Computed values

compound & space group & system & theory & result \\
\hline
CdTa2F12 & P-1 & - & HSE06 & computed band-gap energy 8.21 eV \\
monoclinic PtFeP$_6$ & P2/c & - & r2SCAN & E$_f$ -0.39 eV/atom \\
B1 Pt4 Sm1 & P6/mmm, No. 191 & - & r2SCAN & rigidity modulus 71 GPa; E 190 GPa \\
CaLa4O6 & C2/m & - & r2SCAN & theoretical density 5.86 g/cm^3; formation energy with respect to competing phases 187 meV atom⁻¹; cohesive energy E$_c$ 6.36 eV/atom; electronic density of states at the Fermi level N(E$_F$) 0.39 per eV per atom \\
ZrNb3N4 & Pm-3m & - & r2SCAN & theoretical density 8.00 g/cm^3; formation energy with respect to competing phases 185 meV atom⁻¹; cohesive energy E$_c$ 6.82 eV/atom; electronic density of states at the Fermi level N(E$_F$) 0.45 per eV per atom \\
tetragonal VZr$_2$Si$_2$ & P4/mbm & - & r2SCAN & E$_f$ -0.82 eV/atom \\
Cu1 I3 Zn1 & C222$_{1}$, No. 20 & - & r²SCAN+rVV10 & computed band-gap energy 2.20 eV \\
BaAgCuSiSe4 & I-4 & - & HSE06 & computed smallest direct band-gap energy E$_g$,dir 2.09 eV; computed fundamental gap including spin–orbit effects 1.58 eV \\
tetragonal Be$_4$CdTe$_5$ & I$\bar{4}$ & $\mathrm{H_{i}}$ & r²SCAN, against HSE06's band edges & donor level below the CBM 1.95 eV; E$_A$ − E$_V$ 0.92 eV; energy separation between the deepest defect level and the nearest band edge 0.92 eV; formation energy of H_i⁺ at the VBM 1.24 eV \\
NiCoCrNbO6 & R-3 & - & HSE06 & computed band-gap energy 3.51 eV \\
Ti2Ir2Au2Al & Immm & - & r2SCAN & bulk elastic modulus 208 GPa \\
As2P2S7 & P21/c & (011) surface & r²SCAN+rVV10 & E$_{surf}$ 0.16 J/m2 \\